Calculated properties

[RPBE on rescaled r2SCAN geometries] orthorhombic iridium monosilicide [No. 62], S at a vacancy trap on the Si sublattice (remark: not checked against measurements): log₁₀ c_v for 50% S trapping at 100 °C (c_v in vacancies per host atom) = -56.6, log₁₀ c_v for 50% S trapping at 400 °C (c_v in vacancies per host atom) = -31.8, log₁₀ c_v for 50% S trapping at 800 °C (c_v in vacancies per host atom) = -20.3
[HSE06 on r2SCAN geometries] amorphous InGaZnO_x (In/Ga/Zn molar ratio 2/1/3), O atom (of those within 4 Å) whose 1s level changes most at an O vacancy (charge +2) (remark: such values missed their lab check; a learned potential made the glass; some sites include a lasting rearrangement of the glass): ¹⁷O C_Q magnitude (mean of the 7 sites with 1 In and 3 Zn neighbors) = 2.39 MHz
[r2SCAN] TiAl [P4/mmm], free-standing 1.71 nm diameter [110] nanowire, indices of the four-atom cell, 40 atoms per repeat, as Al20Ti20, 300 K, current along the wire (remark: not checked against measurements; magnetic here, unlike the bulk, perhaps spuriously): G_ball (ΔE_F = -0.2 eV) = 14.0 G₀, G_ball (ΔE_F = -0.1 eV) = 13.3 G₀, G_ball (ΔE_F = +0.1 eV) = 10.8 G₀, G_ball (ΔE_F = +0.2 eV) = 11.5 G₀
[HSE06] hexagonal boron nitride, complex formed by C at the B position and N on the B site (CB–NB), at the measured lattice, charge 0, spin 1/2, about C1 symmetry, nucleus: B with 3 N at 1.43 to 1.44 Å, 2.42 Å from the atom with the most spin, the lower in isotropic coupling's size of 2 such (remark: in a test radical the isotropic part was over 25% off the all-electron value): isotropic component of the boron-11 hyperfine interaction = 14.7 MHz, ¹¹B anisotropic hyperfine constant b (A∥ = a + 2b) = 2.30 MHz
[CCSD(T)//ωB97X-D3(BJ)] the gas-phase insertion AlF3 + GeH2 → Al(GeH2F)F2 (remark: the same calculation in ωB97M-V missed its lab check on activation energies; its basis overbinds saddles with such heavy atoms, so the barrier is probably too low): 298 K enthalpy of the transition structure for elementary step 2 of 2 on the singlet PES relative to infinitely separated reactants = -43.5 kJ mol⁻¹
[r2SCAN on r2SCAN+rVV10 geometries] a-Al2O3 functionalized with OH at 7.2 groups/nm², Si atom (in a molecule with no bond to the surface; bonded to N and 3 C) of intact adsorbed SiMe3(NEt2), adsorbed at a surface density of 0.90 × 10¹⁴ per cm² (remark: one small patch, and a learned potential made the glass; the surface is metastable, as it has a lower form): Si Bader charge (ground state) = 2.85 e, Bader charge of Si with the core hole (hole charge included) = 2.08 e, gain in QTAIM electron population of the adsorbate due to the core hole (exaggerates the charge transfer) = 0.07
[r2SCAN+rVV10 with HSE06 band edges] cubic ordered Mg0.75Cd0.25Te [No. 215], Cl interstitial (Cl_i), alloy with ordered site occupancies (remark: a lower state may be missing; spin-orbit coupling matters here, and is left out; the host's gap may be too narrow; the guest may have taken a host atom's site): charge-state transition level (−/+) referenced to the VBM = 0.88 eV, charge-state transition level (−/+) under the CBM = 1.88 eV
[PBEsol ΔSCF on r2SCAN+rVV10 geometries] non-crystalline SiO2 carrying 4.1 fluorine atoms per nm² of surface, O atom (bonded to C and Hf, and to Si of the surface) of intact adsorbed Hf(MeCp)2Me(OMe), adsorbed at a surface density of 0.69 × 10¹⁴ per cm² (remark: not checked against measurements; one small patch, and a learned potential made the glass; the surface is metastable, as it has a lower form; partly dissociated, with a bond stretched by over 18%): core-level O 1s binding-energy shift (relative to O bonded to C and Hf in gaseous Hf(MeCp)2Me(OMe)) = 2.04 eV